{"formula": "a-GaZnO (Ga:Zn = 2:1)", "case": "Ga atom (bonded to 4 O; 3.80 Å from the defect) at interstitial H (charge +1; as a hydroxyl; nearest metals Zn at 2.3 Å, Ga at 2.4 Å, Zn at 2.8 Å, Ga at 3.0 Å and Ga at 3.1 Å)", "xc": "DFT-r2SCAN", "remark": "not checked against measurements; a learned potential made the glass; without the cell's charged background, about 0.2 eV higher per unit of positive charge; with the core hole its sign may differ", "initial-state Ga 1s binding energy relative to the average for gallium in the defect-free film [eV]": 0.79, "Ga 1s binding energy shift without final-state effects, relative to the same atom in the absence of the defect [eV]": 0.04}
{"formula": "a-InGaO (In:Ga = 2:1)", "case": "Ga atom (bonded to 5 O; 2.49 Å from the defect) at interstitial H (charge +1; as a hydroxyl; nearest metals Ga at 2.5 Å, In at 2.7 Å, In at 2.8 Å, Ga at 3.1 Å and In at 3.1 Å)", "xc": "DFT-r2SCAN", "remark": "not checked against measurements; a learned potential made the glass; includes a lasting rearrangement of the glass; without the cell's charged background, about 0.2 eV higher per unit of positive charge; with the core hole its sign may differ", "initial-state Ga 1s binding energy relative to the average for gallium in the defect-free film [eV]": -0.06, "Ga 1s binding energy shift without final-state effects, relative to the same atom in the absence of the defect [eV]": -0.11}
{"formula": "a-GaZnO (Ga:Zn = 5:1)", "case": "Ga atom (bonded to 4 O and 1 H; to 4 O without the defect; 2.05 Å from the defect) at interstitial H (charge -1; as H on metal; nearest metals Ga at 1.6 Å, Ga at 2.1 Å, Ga at 2.5 Å, Ga at 3.0 Å and Ga at 3.7 Å)", "xc": "DFT-r2SCAN", "remark": "not checked against measurements; a learned potential made the glass; usually not the lowest form at this charge; includes a lasting rearrangement of the glass; without the cell's charged background, about 0.2 eV higher per unit of positive charge; with the core hole its sign may differ", "initial-state Ga 1s binding energy relative to the average for gallium in the defect-free film [eV]": -0.21, "Ga 1s binding energy shift without final-state effects, relative to the same atom in the absence of the defect [eV]": -0.03}
{"formula": "amorphous InGaZnO₄", "case": "Ga atom (bonded to 5 O; 3.47 Å from the defect) at interstitial H (charge -1; as H on metal; nearest metals Zn at 1.6 Å, In at 1.9 Å, Zn at 2.5 Å, Ga at 3.5 Å and Ga at 3.5 Å)", "xc": "DFT-r2SCAN", "remark": "not checked against measurements; a learned potential made the glass; usually not the lowest form at this charge; without the cell's charged background, about 0.2 eV higher per unit of positive charge; with the core hole its sign may differ", "initial-state Ga 1s binding energy relative to the average for gallium in the defect-free film [eV]": -0.31, "Ga 1s binding energy shift without final-state effects, relative to the same atom in the absence of the defect [eV]": -0.43}
{"formula": "In-Ga-Zn oxide (amorphous, 1:4:1 metal atomic ratio)", "case": "Ga atom (neighbours O at 1.87, 1.93, 2.00, 2.00 and 2.02 Å; nearest metal Ga at 2.77 Å; 2.17 Å from the defect) at an O vacancy (charge +2; the missing O was bonded to 1 In and 2 Ga; nearest metals In at 1.8 Å, Ga at 2.2 Å, Ga at 2.5 Å, In at 3.2 Å and Ga at 3.5 Å)", "xc": "DFT-r2SCAN", "remark": "not checked against measurements; a learned potential made the glass; includes a lasting rearrangement of the glass; without the cell's charged background, about 0.2 eV higher per unit of positive charge; with the core hole its sign may differ", "initial-state Ga 1s binding energy relative to the average for gallium in the defect-free film [eV]": 0.39, "Ga 1s binding energy shift without final-state effects, relative to the same atom in the absence of the defect [eV]": 0.56}
{"formula": "In-Ga-Zn oxide (amorphous, 2:3:1 metal atomic ratio)", "case": "Ga atom (neighbours O at 1.84, 1.84 and 1.85 Å; H at 1.62 Å; nearest metal Ga at 3.11 Å; 1.62 Å from the defect) at an O vacancy holding one H (charge +1; as H on metal; the missing O was bonded to 1 In and 2 Ga; nearest metals Ga at 1.8 Å, In at 2.2 Å, Ga at 2.5 Å, Ga at 3.4 Å and Ga at 3.8 Å)", "xc": "DFT-r2SCAN", "remark": "not checked against measurements; a learned potential made the glass; without the cell's charged background, about 0.2 eV higher per unit of positive charge; with the core hole its sign may differ", "initial-state Ga 1s binding energy relative to the average for gallium in the defect-free film [eV]": -0.01, "Ga 1s binding energy shift without final-state effects, relative to the same atom in the absence of the defect [eV]": 0.20}
{"formula": "amorphous In-Ga oxide (In:Ga = 1:5)", "case": "Ga atom (with a share of the trapped electrons; neighbours O at 1.87, 1.91 and 1.96 Å; nearest metal Ga at 2.66 Å; 1.73 Å from the defect) at an O vacancy (charge 0; the missing O was bonded to 1 In and 2 Ga; nearest metals Ga at 1.5 Å, Ga at 1.7 Å, In at 2.2 Å, Ga at 3.5 Å and Ga at 3.6 Å)", "xc": "DFT-r2SCAN", "remark": "not checked against measurements; a learned potential made the glass; with the core hole its sign may differ", "initial-state Ga 1s binding energy relative to the average for gallium in the defect-free film [eV]": 0.17, "Ga 1s binding energy shift without final-state effects, relative to the same atom in the absence of the defect [eV]": 0.28}
{"formula": "a-InGaO (In:Ga = 1:2)", "case": "Ga atom (neighbours O at 1.81, 1.95 and 1.96 Å; H at 1.51 Å; nearest metal Ga at 2.79 Å; 1.51 Å from the defect) at an O vacancy with one H 3.4 Å away (charge +1; as H on metal; the missing O was bonded to 1 In and 3 Ga; the metals nearest to the vacant site are Ga at 1.8 Å, Ga at 2.0 Å, Ga at 2.2 Å, In at 2.7 Å and Ga at 3.3 Å)", "xc": "DFT-r2SCAN", "remark": "not checked against measurements; a learned potential made the glass; without the cell's charged background, about 0.2 eV higher per unit of positive charge; with the core hole its sign may differ", "initial-state Ga 1s binding energy relative to the average for gallium in the defect-free film [eV]": -0.32, "Ga 1s binding energy shift without final-state effects, relative to the same atom in the absence of the defect [eV]": -0.52}
{"formula": "amorphous Ga-Zn oxide (Ga:Zn = 1:1)", "case": "Ga atom (bonded to 4 O; 2.02 Å from the defect) at an O vacancy holding one H (charge +1; as H on metal; the missing O was bonded to 2 Ga and 1 Zn; nearest metals Ga at 1.6 Å, Ga at 2.0 Å, Zn at 2.5 Å, Zn at 3.1 Å and Zn at 3.3 Å)", "xc": "DFT-r2SCAN", "remark": "not checked against measurements; a learned potential made the glass; without the cell's charged background, about 0.2 eV higher per unit of positive charge; with the core hole its sign may differ", "initial-state Ga 1s binding energy relative to the average for gallium in the defect-free film [eV]": 0.29, "Ga 1s binding energy shift without final-state effects, relative to the same atom in the absence of the defect [eV]": 0.64}
{"formula": "amorphous Ga₂O₃", "case": "Ga atom (bonded to 5 O; 3.68 Å from the defect) at an O vacancy with one H 2.1 Å away (charge -1; as H on metal; the missing O was bonded to 3 Ga; the metals nearest to the vacant site are Ga at 1.4 Å, Ga at 1.6 Å, Ga at 2.2 Å, Ga at 3.2 Å and Ga at 3.6 Å)", "xc": "DFT-r2SCAN", "remark": "not checked against measurements; a learned potential made the glass; metals trap two of the electrons; without the cell's charged background, about 0.2 eV higher per unit of positive charge; with the core hole its sign may differ", "initial-state Ga 1s binding energy relative to the average for gallium in the defect-free film [eV]": -0.46, "Ga 1s binding energy shift without final-state effects, relative to the same atom in the absence of the defect [eV]": -0.12}
{"formula": "In-Ga-Zn oxide (amorphous, 3:2:1 metal atomic ratio)", "case": "Ga atom (bonded to 4 O; 2.66 Å from the defect) at interstitial H (charge -1; as a hydroxyl; nearest metals Zn at 2.4 Å, Ga at 2.4 Å, Ga at 2.5 Å, Ga at 2.7 Å and In at 2.9 Å)", "xc": "DFT-r2SCAN", "remark": "not checked against measurements; a learned potential made the glass; metals trap two of the electrons, and in HSE06 such forms are almost never as stable as charge +1; includes a lasting rearrangement of the glass; without the cell's charged background, about 0.2 eV higher per unit of positive charge; with the core hole its sign may differ", "initial-state Ga 1s binding energy relative to the average for gallium in the defect-free film [eV]": -0.25, "Ga 1s binding energy shift without final-state effects, relative to the same atom in the absence of the defect [eV]": -0.01}
{"formula": "In-Ga-Zn oxide (amorphous, 1:2:1 metal atomic ratio)", "case": "Ga atom (neighbours O at 1.86, 1.87 and 1.90 Å; H at 1.56 Å; nearest metal Ga at 2.99 Å; 1.56 Å from the defect) at interstitial H (charge -1; as H on metal; nearest metals Ga at 1.6 Å, Zn at 2.2 Å, Zn at 2.6 Å, Ga at 3.1 Å and Ga at 3.2 Å)", "xc": "DFT-r2SCAN", "remark": "not checked against measurements; a learned potential made the glass; usually not the lowest form at this charge; includes a lasting rearrangement of the glass; without the cell's charged background, about 0.2 eV higher per unit of positive charge; with the core hole its sign may differ", "initial-state Ga 1s binding energy relative to the average for gallium in the defect-free film [eV]": -0.11, "Ga 1s binding energy shift without final-state effects, relative to the same atom in the absence of the defect [eV]": -0.11}